Simulation summary

crystal	space group	case	theory	remark	result
OH/H-terminated Si(100)-(2×1) (one of each per dimer, all OH on the same side of the dimer row)	-	N atom (in C6H16HfN2; bonded to 2 C and Hf; one of 2 alike) of the adsorbed product of the step O-H* + O-Hf(NEtMe)3* → (O)2Hf(NEtMe)2* + HNEtMe (earlier: Hf(NEtMe)4 binds at O-H and loses NEtMe as HNEtMe), coverage 0.85 per nm²	HSE06 ΔSCF on r2SCAN+rVV10 geometries	not checked against measurements; the product may have lower forms	N 1s CLS (reference: N bound to 2 C and 1 Hf in gas-phase TEMAHf) -0.46 eV
adsorbate-free Ru(0001)	-	N atom (in C6H14NSi; bonded to 2 C and Si) of reacted SiH3(NiPr2) (split into C6H14NSi (on Ru) and 3 × H (on Ru)), coverage 0.99 per nm²	RPBE ΔSCF on r2SCAN+rVV10 geometries	not checked against measurements; other products may be lower	N 1s core-electron binding energy shift (ΔCEBE) relative to N attached to 2 C and Si in an isolated SiH3(NiPr2) molecule, once the adsorbate-free surface's work function is added -0.88 eV
CH3-functionalized a-SiO2 with 4.1 Si-CH3 sites per nm²	-	N atom (in a molecule with no bond to the surface; bonded to C and N) of intact adsorbed 1,2,4-triazole, coverage 0.69 per nm²	r2SCAN ΔSCF on r2SCAN+rVV10 geometries	not checked against measurements; one small patch, and a learned potential made the glass	core-level N 1s binding-energy shift (relative to N bonded to C and N in gaseous triazole) -1.71 eV; initial-state part of the N 1s shift (relative to N bonded to C and N in gaseous triazole) -0.52 eV; final-state (screening) part of the N 1s shift (relative to N bonded to C and N in gaseous triazole) -1.19 eV
amorphous HfO2 between TiN(001) electrodes	-	N atom (bonded to 6 Ti at 1.97 to 2.46 Å; 2.1 Å from the defect's centre; 4.0 Å into the electrode from the electrode's outer plane) at interstitial O (3.2 Å into the electrode from the electrode's outer plane) in a stack	PBEsol ΔSCF on r2SCAN geometries	atoms' shifts narrowly missed their lab check; one small model of the interface; the stack has a lower, rebuilt form	N 1s CLS vs. the same atom with the defect absent -0.72 eV; initial-state component of the N 1s CLS vs. the same atom in the defect-free cell -0.47 eV; final-state contribution to the N 1s core-level shift relative to the same atom without the defect -0.25 eV
SiO2 on Si3N4 (model 2)	-	N atom (bonded to 3 Si at 1.62 to 1.75 Å; 1.6 Å from the defect's centre; 6.2 Å into the amorphous Si3N4 from the interface) at a Si dangling bond (backed by three N) (charge +1; 6.4 Å into the amorphous Si3N4 from the interface) in a stack	r2SCAN ΔSCF on HSE06 geometries	atoms' shifts narrowly missed their lab check; one small model of the interface	N 1s CLS vs. the same atom with the defect absent 1.17 eV
am-Al2O3 with a surface OH concentration of 7.2 per nm²	-	N atom (bonded to 3 H, and to Al of the surface) of intact adsorbed NH3, coverage 0.90 per nm²	r2SCAN ΔSCF on r2SCAN+rVV10 geometries	not checked against measurements; one small patch, and a learned potential made the glass; the surface is metastable, as it has a lower form	XPS chemical shift of N 1s vs. N bonded to 3 H in NH3(g) 1.20 eV; N 1s XPS shift due to initial-state effects, relative to N with 3 bonded H neighbors in NH3 vapor 2.42 eV; screening contribution to the N 1s binding energy shift with respect to N bound to 3 H atoms in gaseous NH3 -1.22 eV
surface-hydroxylated m-HfO2(-111) (2.3 OH_t and 2.3 OH_br per nm²)	-	N atom (in C2H7N, which has no bond to the surface; bonded to H and 2 C) of reacted Hf(NMe2)4 (split into C6H18HfN3 (on Hf and O) and C2H7N (with H from the slab, with no bond to the surface)), coverage 0.76 per nm²	HSE06 ΔSCF on r2SCAN+rVV10 geometries	not checked against measurements; other products may be lower	N 1s XPS peak shift in binding energy, with N bonded to 2 C and one Hf in vapor-phase Hf(NMe2)4 set to zero 1.15 eV
β-Si3N4 (0001) facet functionalized with NH2 at 6.0/nm² and NH at 6.0/nm²	-	N atom (in CH5GaN; bonded to 2 H and Ga; accepting 2 H bonds from N, donating an H bond to N) of the adsorbed product of the step N-GaMe2* + NH3 → N-GaMe(NH2)* + CH4 (earlier: GaMe3 binds at N-H and loses Me as CH4), coverage 0.67 per nm²	PBEsol ΔSCF on r2SCAN+rVV10 geometries	not checked against measurements; the product may have lower forms	XPS chemical shift of N 1s vs. N bonded to 3 H in NH3(g) -4.19 eV
wurtzite gallium mononitride	P6_3mc	Sn dopant on a Ga site (Sn_Ga), charge +1, atom: N with 3 Ga at 1.97 Å and 1 Sn at 2.05 Å, 2.1 Å from the defect	HSE06 ΔSCF on r2SCAN geometries	such values missed their lab check	binding-energy shift of the N 1s photoemission peak from its position in the defect-free material 0.78 eV
am-InGaZnO4 with a surface OH concentration of 6.9 per nm²	-	N atom (bonded to 2 C and Si; accepting an H bond from O) of intact adsorbed SiMe2(NMe2)2, coverage 0.86 per nm²	HSE06 ΔSCF on r2SCAN+rVV10 geometries	not checked against measurements; one small patch, and a learned potential made the glass; the surface is metastable, as it has a lower form; a bond of the surface opens	N 1s XPS chemical shift vs. N bonded to 2 C and one Si in gas-phase BDMADMS 0.14 eV
SiO2 on the polar planes of GaN	-	N atom (bonded to 1 Si at 1.89 Å and 3 Ga at 1.92 to 2.06 Å; 3.0 Å from the defect's centre; 0.3 Å into the GaN from the interface at the N face (000-1) of GaN) at interstitial H (charge +1; 2.5 Å into the GaN from the interface at the N face (000-1) of GaN) in a stack	PBEsol ΔSCF on HSE06 geometries	atoms' shifts narrowly missed their lab check; one small model of the interface	N 1s CLS vs. the same atom with the defect absent 0.68 eV; initial-state component of the N 1s CLS vs. the same atom in the defect-free cell 0.67 eV; final-state contribution to the N 1s core-level shift relative to the same atom without the defect 0.01 eV
clean (100)-oriented TiN surface	-	N atom (bonded to N, and to Ti of the surface) of intact adsorbed N2, coverage 0.86 per nm²	PBEsol ΔSCF on r2SCAN+rVV10 geometries	not checked against measurements	N 1s core-electron binding energy shift (ΔCEBE) from N-bound N in N2 vapor, vacuum-referenced by adding the adsorbate-free surface's work function -6.78 eV
clean (110)-oriented RuAl surface	-	N atom (bonded to 2 C and Si, and to Ru of the surface) of intact adsorbed SiH3(NMe2), coverage 1.00 per nm²	r2SCAN ΔSCF on r2SCAN+rVV10 geometries	not checked against measurements; at best metastable, as a reacted form is lower	core-level N 1s binding-energy shift (relative to N bonded to 2 C and Si in gaseous SiH3(NMe2), after adding the adsorbate-free surface's work function) -0.07 eV; initial-state part of the N 1s shift (relative to N bonded to 2 C and Si in gaseous SiH3(NMe2), after adding the adsorbate-free surface's work function) 2.42 eV; final-state (screening) part of the N 1s shift (relative to N bonded to 2 C and Si in gaseous SiH3(NMe2), after adding the adsorbate-free surface's work function) -2.49 eV
metal-insulator-metal stack of monoclinic (010) ZrO2 with (001) TiN electrodes and an additional oxygen dose of 5.5 × 10¹⁴ atoms/cm²	-	N atom (bonded to 4 Ti at 1.98 to 2.18 Å; 2.2 Å from the defect's centre; in the electrode's outer plane) at a Ti vacancy (in the electrode's outer plane) in a stack	PBEsol ΔSCF on r2SCAN geometries	atoms' shifts narrowly missed their lab check; one small model of the interface; includes a wider rearrangement of the stack; atoms move off their sites	N 1s CLS vs. the same atom with the defect absent -0.53 eV; initial-state component of the N 1s CLS vs. the same atom in the defect-free cell -0.57 eV; final-state contribution to the N 1s core-level shift relative to the same atom without the defect 0.04 eV
Si3N4 on the polar faces of Al0.25Ga0.75N	-	N atom (bonded to 1 H at 1.04 Å, 2 Si at 1.78 to 1.89 Å and 1 Ga at 2.19 Å; 3.2 Å from the defect's centre; 1.5 Å into the amorphous Si3N4 from the interface at the metal face (0001) of Al0.25Ga0.75N) at interstitial H (charge +1; 1.5 Å into the amorphous Si3N4 from the interface at the metal face (0001) of Al0.25Ga0.75N) in a stack	HSE06 ΔSCF	atoms' shifts narrowly missed their lab check; one small model of the interface; includes this model's interface dipole	N 1s XPS chemical shift relative to the average binding energy inside defect-free Al0.25Ga0.75N 1.73 eV
bare Mo(110)	-	N atom (in C6H18N3Ti; bonded to 2 C and Ti, and to Mo of the surface; one of 2 alike) of the adsorbed product of the step Ti(NMe2)4 → Ti(NMe2)3* + NMe2*, coverage 0.89 per nm²	RPBE ΔSCF on r2SCAN+rVV10 geometries	not checked against measurements; the product may have lower forms	ΔEB(N 1s) vs. gas-phase Ti[N(CH3)2]4 (N bonded to 2 C and Ti) after adding Φ of the adsorbate-free surface to the Fermi-referenced EB 0.24 eV
wurtzite aluminium nitride	-	pair made of a N-site vacancy and a C dopant on a N site (V_N–C_N), charge 0, atom: N with 4 Al at 1.88 to 1.91 Å, 3.1 Å from the defect	r2SCAN ΔSCF	such values missed their lab check	binding-energy shift of the N 1s photoemission peak from its position in the defect-free material 0.12 eV; initial-state contribution to the N 1s core-level shift relative to the perfect crystal 0.23 eV; final-state contribution to the N 1s core-level shift relative to the perfect crystal -0.11 eV
Si3N4-covered Si(001)	-	N atom (bonded to 3 Si at 1.71 to 1.84 Å; 2.4 Å from the defect's centre; 3.0 Å into the amorphous Si3N4 from the interface) at interstitial H (charge -1; 1.1 Å into the amorphous Si3N4 from the interface) in a stack	r2SCAN ΔSCF on HSE06 geometries	atoms' shifts narrowly missed their lab check; one small model of the interface	N 1s CLS vs. the same atom with the defect absent -1.22 eV